| Compound | Symmetry | Theory | Result |
|---|---|---|---|
| rhombohedral InSbF6 | #148 | r²SCAN+rVV10 | incompressibility 25 GPa |
| tetragonal ZnIn2SnN4 | #121 | r²SCAN+rVV10 | formation energy per atom -0.13 eV/atom |
| LaTa3W3MoSe14 | P-6 | r²SCAN+rVV10 | formation energy per atom -0.88 eV/atom |
| triclinic Rb3Y18Sn4Se17 | #1 | r²SCAN | formation energy per atom -1.82 eV/atom |
| monoclinic Ti12GeW2O32 | #5 | HSE | calculated electronic band gap 2.37 eV |
| orthorhombic La3Pd3Sn2 | #63 | r²SCAN | theoretical density 8.04 g/cm³; energy of cohesion 4.68 eV/atom; DOS at the Fermi level 0.781 per eV per atom |
| orthorhombic CsK2LiBaMg3F12 | #63 | HSE | calculated minimum vertical gap between the valence and conduction bands 7.32 eV |
| tetragonal SrTh3Sb2 | #129 | r²SCAN+rVV10 | theoretical density 8.97 g/cm³; energy of cohesion 5.25 eV/atom; DOS at the Fermi level 0.64 per eV per atom |